Computed values

formula & system & method & mean nearest-neighbor separation [Å] & slab thickness between the outermost nuclei [Å] & closest atom–atom distance [Å] \\
\hline
corundum-type diindium trioxide (0001) & d$_{slab}$ = 12.3 Å & PBE & 2.106 & 10.12 & 2.003 \\